Computed values

The reaction [CH3O3S]* + HfCp(NMe2)3 → NMe2* + [CH3O3S]Hf(C5H5)(NMe2)2 (HfCp(NMe2)3 = (cyclopentadienyl)tris(dimethylamido)hafnium) at a full inhibitor layer of methanesulfonic acid (bound by MeSO3H + NH2* → CH3SO3* + NH3; 3.4 per nm²) on NH2/NH-terminated amorphous Si3N4 (4.3 NH2/nm², 4.3 NH/nm²) (A = 1.16 nm², P = 10 Pa) was studied in transition-state theory on ωB97M-V//r2SCAN+rVV10 (remark: not checked against measurements; from a constrained structure, not a true saddle; its edge-sharing tetrahedra may be unusually reactive; one patch of a glass that a learned potential made; the final products' energy is unknown; the slab has a lower form; with estimated vibrations), where its common logarithm of the net per-site reaction rate in s⁻¹ at 150 °C, competition from other reactions ignored equals -41.4, its common logarithm of the net per-site reaction rate in s⁻¹ at 250 °C, competition from other reactions ignored equals -34.3 and its common logarithm of the net per-site reaction rate in s⁻¹ at 350 °C, competition from other reactions ignored equals -29.5.